Simulation summary

SCAN+rVV10 gives a neutral vacant palladium site (site 2 of 4) in intermetallic Pd9AuIn2 [P4/mmm, No. 123] (24-atom cell, from the pure elements) (remark: doubtful: it includes the strain energy of another functional's geometry) a formation energy of 1.3 eV.

PET-OMat-S (machine-learned potential) gives neutral antisite vanadium on the hafnium sublattice in HfV3Ga2N2 (hafnium vanadium gallium nitride) [P3m1, No. 156] (32-atom cell, from the pure elements) a formation energy of 0.6 eV.

LDA predicts that a neutral Mo-on-Ti antisite (next to 3 Ge, 1 Mo and 2 Si) in Ti5Mo5Ge3Si3 [Cm] (32-atom cell, from the pure elements) (remark: doubtful: it includes the strain energy of another functional's geometry) has a formation energy of 1.3 eV.

MACE-MPA-0 (machine-learned potential) predicts that a neutral vacant cadmium site (site 3 of 4) in Cd4Hg3Se3Te4 [Cm, No. 8] (42-atom cell, from the pure elements) has a formation energy of 2.1 eV.

r2SCAN+SOC predicts that a neutral vacant palladium site in Ba8Pd3P (barium palladium phosphide) [R-3m, No. 166] (24-atom cell, from the pure elements) (remark: doubtful: it includes the strain energy of another functional's geometry) has a formation energy of 1.3 eV.

r2SCAN predicts that neutral antisite palladium on the magnesium sublattice in intermetallic MgPd2Cu [P4/mmm, No. 123] (32-atom cell, from the pure elements) has a formation energy of 1.6 eV.

r2SCAN predicts that a neutral vacant platinum site (next to 4 Au and 8 Pt) in intermetallic WPt6Au [P4/mmm, No. 123] (32-atom cell, from the pure elements) has a formation energy of 1.0 eV.

r2SCAN gives neutral antisite rhodium on the aluminum sublattice in Ti2RhPtCu2Al2 [P-4m2, No. 115] (32-atom cell, from the pure elements) a formation energy of 1.3 eV.

r2SCAN+SOC gives a neutral vacant tellurium site in ordered Mg0.5Hg0.5Te [P-4m2, No. 115] (32-atom cell, from the pure elements) a formation energy of 2.4 eV.

PET-OMAD-S (machine-learned potential) gives a neutral vacant tungsten site in TaW2MoSe8 (tantalum tungsten molybdenum selenide) [P-6m2, No. 187] (36-atom cell, from the pure elements) (remark: doubtful: it includes the strain energy of another functional's geometry) a formation energy of 4.5 eV.

LDA gives a neutral vacant lanthanum site in La2Pd3RuGe4 (lanthanum palladium ruthenium germanide) [P-4m2, No. 115] (30-atom cell, from the pure elements) (remark: doubtful: it includes the strain energy of another functional's geometry) a formation energy of 4.6 eV.

TM gives a neutral Co vacancy in ZrNbCo4 [F-43m] (24-atom cell, from the pure elements) (remark: doubtful: it includes the strain energy of another functional's geometry) a formation energy of 2.6 eV.